Simulation summary

FrMnSb (P4/nmm, no. 129), phosphorus incorporated on the antimony sublattice, on 1 of 8 sublattice sites by r²SCAN -> substitution energy -0.21 eV
GeS₂SiY₄ (I-4m2, no. 119), phosphorus incorporated on the germanium sublattice, on 1 of 4 sublattice sites by WC (remark: doubtful: it includes the strain energy of another functional's geometry) -> substitution energy -1.81 eV
Al₅Co₂ (P6₃/mmc, no. 194), manganese incorporated on the cobalt sublattice (6-fold site), on 1 of 8 sublattice sites by GGA-PBEsol -> substitution energy 1.69 eV
Ge₇Si₄Sn₃ (R3, no. 146), antimony incorporated on the germanium sublattice (site 2 of 3), on 1 of 14 sublattice sites by GGA-PBEsol (remark: doubtful: the k-mesh, or the interpolation on it, may be too coarse) -> substitution energy 0.61 eV